Computed values

argon solute at the Σ5 (210)[001] coincidence-site-lattice symmetric tilt boundary in bcc molybdenum (solute coverage of one atom per 0.89 nm²) was studied in PBEsol (remark: the same calculation in r2SCAN missed its lab check), where its segregation energy from a substitutional site in bulk Mo (negative if bound) (most stable site) equals -1.79 eV.